Computed values

| Crystal | Method | Shortest interatomic distance across the interface [Å] | Interface dipole [eV] |
|---|---|---|---|
| Rh(100) on AlGaN2(010) [wurtzite (10-10)] | r2SCAN+rVV10 | 2.08 | 0.317 |